First-principles data

unsupported 8-cation-layer (110) slab cleaved from ferroelectric o-ZrO2 (Pca21), 1 by 2 cell, nothing adsorbed on either side, c is the polar direction
functional: PBEsol on r2SCAN+rVV10 geometries
remark: not checked against measurements
surface energy (mean of both faces): 1.5 J m-2
excess energy over the monoclinic bulk crystal (space group P21/c): 494.8 meV per cation
bulk energy of the parent phase with respect to monoclinic P21/c bulk: 52.3 meV per cation
absolute vacuum-level difference between the two surfaces: 0.00 eV

non-crystalline InGaZnO4 formed by cooling at 3 kelvin per picosecond, Zn atom (bonded to 4 O; 3.50 Å from the defect) at an O vacancy holding one H (charge -1; as H on metal; the missing O was bonded to 3 Ga; nearest metals Ga at 1.9 Å, Ga at 2.4 Å, Ga at 2.5 Å, Ga at 2.7 Å and Zn at 3.4 Å)
functional: HSE06 on r2SCAN geometries
remark: such values missed their lab check; a learned potential made the glass; it may ionize in a larger cell; metals trap two of the electrons, and in HSE06 such forms are almost never as stable as charge +1
C_Q (e²qQ/h) of ⁶⁷Zn: 29.8 MHz

wet-etch step in which F⁻(aq) cleaves the Si-Si bond of Si(GeH3)2(OH)-SiH3 (cluster model of SiGe), 3 additional explicit water molecules, 1 M etchant, associative mechanism
functional: LC-ωPBE-D3(BJ)/SMD//B3LYP-D4
remark: this method missed its lab check; the change with temperature is unreliable
log10 of the per-bond transition state theory rate in s⁻¹ at 80 °C in 1 M etchant: -2.3

4-atom W nanocluster on the CH3-capped Si(111) surface, one CH3 per top Si atom, adsorption only, no surface reaction
functional: DFT (PBEsol)
remark: the same calculation in r2SCAN+rVV10 missed its lab check; rests on an intact structure that is metastable against reacting with the surface
energy of the heaped or upright form less the flat-lying form: -0.42 eV

clean ruthenium (0001) surface, reaction benzaldehyde → C7H5O* + H* (by C-H scission), 1.01 nm² supercell
functional: optB88-vdW//r2SCAN+rVV10
remark: not checked against measurements
reaction energy from the separated reactants to the adsorbed products: -3.03 eV

perovskite LaScO3, stress-free, space group Pnma, pseudocubic axes a ≤ b ≤ c
functional: r2SCAN+rVV10
remark: not checked against measurements; from finite fields, so perhaps 2-3% low
ε∞,aa: 4.54
high-frequency dielectric constant along b: 4.68
ε∞ (E ∥ c): 4.68

cleavage of the BH–H2O bond in gas-phase BH(OH2)
functional: PBE0-D3(BJ)//ωB97X-D3(BJ)
remark: not checked against measurements; a structure keeps a stray imaginary mode; the neutral has a lower form
BDE at 0 K: 0.48 eV

AlN [P63mc], WZ, isotropic in-plane tensile strain in (0001), out-of-plane σzz = 0
functional: DFT (PBEsol)
in-plane Cauchy stress (σ1 + σ2)/2 under 7% biaxial strain: 21.3 GPa